CdBe4Te5 [#119] was studied in r2SCAN meta-GGA, where its bulk modulus equals 55 GPa.
NaZr3Te6 [#162] was studied in r2SCAN meta-GGA, where its bulk modulus equals 22 GPa.
MnCoAs [#62] was studied in r2SCAN meta-GGA, where its bulk modulus equals 90 GPa.
Within r2SCAN meta-GGA, ZrGa3 [#139] is found to have a bulk modulus of 109 GPa.
ordered Zr0.125Ti0.875N [#225] was studied in r2SCAN meta-GGA, where its bulk modulus equals 289 GPa.
La2ThB2N4 [#71] was studied in r2SCAN meta-GGA, where its bulk modulus equals 159 GPa.
Within r2SCAN meta-GGA, Y4In3 [#148] is found to have a bulk modulus of 59 GPa.
Within r2SCAN meta-GGA, TbMnSi [P4/nmm] is found to have a bulk modulus of 86 GPa.
ordered HfSe1.5S1.5 [#6] was studied in r2SCAN+D4, where its bulk modulus equals 35 GPa.
LiNb2Ru3 [#164] was studied in r2SCAN meta-GGA, where its bulk modulus equals 218 GPa.
CaBeO2 [P212121] was studied in r2SCAN meta-GGA, where its bulk modulus equals 148 GPa.
LaRhGa2 [Cmmm] was studied in r2SCAN meta-GGA, where its bulk modulus equals 96 GPa.
Within r2SCAN meta-GGA, HfTaN2 [#57] is found to have a bulk modulus of 312 GPa.
Within r2SCAN+D4, Sb4TeS2 [#166] is found to have a bulk modulus of 35 GPa.
Within r2SCAN meta-GGA, six-layer hexagonal barium ruthenate is found to have a bulk modulus of 146 GPa.
BaCu4S4 [#87] was studied in r2SCAN+rVV10, where its bulk modulus equals 81 GPa.